{"compound": "Ti4SnSiC2", "space_group": "P-6m2", "method": "PET-OMat-S (machine-learned potential)", "C44 [GPa]": 113.9, "VRH Poisson's ratio": 0.220, "polycrystalline P-wave velocity [km s⁻¹]": 7.253, "transverse wave speed cT in a polycrystalline solid [km s⁻¹]": 4.345, "θD from elastic constants [K]": 593.7}
{"compound": "CoNi2Ge", "space_group": "P4/mmm", "method": "GGA-PBEsol", "N(E) within ~0.2 eV of EF [states/eV per atom]": 0.933, "average Fermi velocity [10⁵ m/s]": 1.634, "spin polarization around the Fermi energy [%]": -46.62, "GH [GPa]": 105.0, "Young's modulus (Voigt–Reuss–Hill average) [GPa]": 271.9, "C11 [GPa]": 315.1}
{"compound": "V6MoFe", "space_group": "P4/mmm", "method": "PET-OMat-S (machine-learned potential)", "ΔEf [eV/atom]": -0.09}
{"compound": "Ta2Au3", "space_group": "I4/mmm", "method": "r²SCAN-L", "ΔEf [eV/atom]": 0.00}